DFT results

r²SCAN gives the Te–Cl complex (Te_Si–Cl_i) in Si (charge +1, C1 but nearly Cs symmetry, atom: the defect's Cl, with 1 Si and 1 Te as neighbours) (remark: may depend on the cell's size and k-points) an on-site force constant along the stiffest axis (all other atoms fixed) of 21.8 eV/Å², an intermediate principal value of the onsite force-constant tensor Φ_ii (all other atoms clamped) of 2.62 eV/Å² and an on-site IFC (softest axis, other atoms fixed) of 0.40 eV/Å².

r²SCAN predicts that the Al–O complex (Al_Si–O_C) in 4H-CSi (4H polytype, charge -1, C1 symmetry, atom: the defect's O, with 2 Si and 1 Al as neighbours) (remark: the structure may be metastable in r2SCAN) has an on-site force constant along the stiffest axis (all other atoms fixed) of 24.9 eV/Å², an intermediate principal value of the onsite force-constant tensor Φ_ii (all other atoms clamped) of 16.8 eV/Å² and an on-site IFC (softest axis, other atoms fixed) of 7.33 eV/Å².

r²SCAN gives the H–N complex (H_i–N_i) in monoclinic HfO2 (charge 0, C1 symmetry, atom: the defect's N, with 1 H, 1 O and 3 Hf as neighbours) an on-site force constant along the stiffest axis (all other atoms fixed) of 51.1 eV/Å², an intermediate principal value of the onsite force-constant tensor Φ_ii (all other atoms clamped) of 24.4 eV/Å² and an on-site IFC (softest axis, other atoms fixed) of 14.9 eV/Å².

r²SCAN predicts that the F–H complex (F_O–H_i) in monoclinic HfO4Zr in Pc (polar orthorhombic phase, Hf and Zr in alternate (001) planes, charge -2, at a 3-fold site of O, C1 symmetry, atom: the defect's F, with 1 Hf, 1 H, 2 Zr and 4 O as neighbours) has an on-site force constant along the stiffest axis (all other atoms fixed) of 12.3 eV/Å², an intermediate principal value of the onsite force-constant tensor Φ_ii (all other atoms clamped) of 8.66 eV/Å² and an on-site IFC (softest axis, other atoms fixed) of 5.01 eV/Å².

r²SCAN predicts that B on Si's site next to P on Si's site in beta-Si3N4 in P63/m (charge 0, C1 symmetry, atom: the defect's P, with 4 N as neighbours) has an on-site force constant along the stiffest axis (all other atoms fixed) of 49.4 eV/Å², an intermediate principal value of the onsite force-constant tensor Φ_ii (all other atoms clamped) of 41.3 eV/Å² and an on-site IFC (softest axis, other atoms fixed) of 40.0 eV/Å².

r²SCAN predicts that the N–S complex (N_O–S_O) in quartz (O2Si) in P3221 (charge 0, C1 symmetry, atom: the defect's N, with 2 Si as neighbours) has an on-site force constant along the stiffest axis (all other atoms fixed) of 52.5 eV/Å², an intermediate principal value of the onsite force-constant tensor Φ_ii (all other atoms clamped) of 11.1 eV/Å² and an on-site IFC (softest axis, other atoms fixed) of 5.29 eV/Å².

r²SCAN gives the C–Si complex (C_Al–Si_Al) in α-Al2O3 (charge 0, C3 symmetry, atom: the defect's C, with 3 O and 1 Al as neighbours) an on-site force constant along the stiffest axis (all other atoms fixed) of 34.0 eV/Å², an intermediate principal value of the onsite force-constant tensor Φ_ii (all other atoms clamped) of 22.7 eV/Å² and an on-site IFC (softest axis, other atoms fixed) of 22.5 eV/Å².

r²SCAN predicts that Cl on O's site next to interstitial H in monoclinic ZrO2 in P21/c (charge +2, at a 3-fold site of O, C1 symmetry, atom: the defect's H, with 1 O and 1 Zr as neighbours) has an on-site force constant along the stiffest axis (all other atoms fixed) of 44.5 eV/Å², an intermediate principal value of the onsite force-constant tensor Φ_ii (all other atoms clamped) of 2.71 eV/Å², an on-site IFC (softest axis, other atoms fixed) of 1.95 eV/Å² and a harmonic zero-point energy difference (H minus D) of 89 meV.

r²SCAN predicts that the In–H complex (In_Ge–H_i) in Ge (at the measured lattice, charge 0, Cs symmetry, atom: the defect's H, with 1 Ge and 1 In as neighbours) (remark: the cell may be too small) has an on-site force constant along the stiffest axis (all other atoms fixed) of 15.8 eV/Å², an intermediate principal value of the onsite force-constant tensor Φ_ii (all other atoms clamped) of 1.68 eV/Å², an on-site IFC (softest axis, other atoms fixed) of 0.38 eV/Å² and a harmonic zero-point energy difference (H minus D) of 55 meV.

r²SCAN predicts that the H–N complex (H_i–N_i) in AlN (charge -2, Cs symmetry, atom: the defect's N, with 1 N and 3 Al as neighbours) has an on-site force constant along the stiffest axis (all other atoms fixed) of 37.2 eV/Å², an intermediate principal value of the onsite force-constant tensor Φ_ii (all other atoms clamped) of 18.0 eV/Å² and an on-site IFC (softest axis, other atoms fixed) of 16.2 eV/Å².

r²SCAN gives the Be–C complex (Be_Ga–C_O) in beta-Ga2O3 in C2/m (charge +3, at a 6-fold site of Ga and a 4-fold site of O, C1 but nearly Cs symmetry, atom: the defect's C, with 2 O and 1 Ga as neighbours) an on-site force constant along the stiffest axis (all other atoms fixed) of 56.4 eV/Å², an intermediate principal value of the onsite force-constant tensor Φ_ii (all other atoms clamped) of 45.9 eV/Å² and an on-site IFC (softest axis, other atoms fixed) of 11.9 eV/Å².

r²SCAN predicts that the Ca–H complex (Ca_Ga–H_i) in GaN (charge 0, Cs symmetry, atom: the defect's H, with 1 N as neighbours) has an on-site force constant along the stiffest axis (all other atoms fixed) of 40.6 eV/Å², an intermediate principal value of the onsite force-constant tensor Φ_ii (all other atoms clamped) of 4.20 eV/Å², an on-site IFC (softest axis, other atoms fixed) of 3.84 eV/Å² and a harmonic zero-point energy difference (H minus D) of 96 meV.

r²SCAN predicts that the Be–H complex (Be_C–H_i) in diamond (C) (charge -1, Cs symmetry, atom: the defect's H, with 1 C and 1 Be as neighbours) has an on-site force constant along the stiffest axis (all other atoms fixed) of 28.4 eV/Å², an intermediate principal value of the onsite force-constant tensor Φ_ii (all other atoms clamped) of 13.5 eV/Å², an on-site IFC (softest axis, other atoms fixed) of 3.56 eV/Å² and a harmonic zero-point energy difference (H minus D) of 99 meV.

r²SCAN predicts that the vacancy–H complex (v_Hf–H_i) in zircon-type HfO4Si (charge -3, C1 symmetry, atom: the defect's H, with 1 O as neighbours) has an on-site force constant along the stiffest axis (all other atoms fixed) of 44.6 eV/Å², an intermediate principal value of the onsite force-constant tensor Φ_ii (all other atoms clamped) of 2.81 eV/Å², an on-site IFC (softest axis, other atoms fixed) of 0.66 eV/Å² and a harmonic zero-point energy difference (H minus D) of 83 meV.

r²SCAN gives the C–H complex (C_B–H_i) in h-BN (at the measured lattice, charge 0, C3v symmetry, atom: the defect's C, with 1 H and 3 N as neighbours) an on-site force constant along the stiffest axis (all other atoms fixed) of 56.7 eV/Å², an intermediate principal value of the onsite force-constant tensor Φ_ii (all other atoms clamped) of 42.8 eV/Å² and an on-site IFC (softest axis, other atoms fixed) of 42.8 eV/Å².

r²SCAN predicts that C on N's site next to interstitial H in Si2N2O in Cmc21 (charge 0, C1 symmetry, atom: the defect's C, with 1 H and 3 Si as neighbours) has an on-site force constant along the stiffest axis (all other atoms fixed) of 39.1 eV/Å², an intermediate principal value of the onsite force-constant tensor Φ_ii (all other atoms clamped) of 35.9 eV/Å² and an on-site IFC (softest axis, other atoms fixed) of 35.5 eV/Å².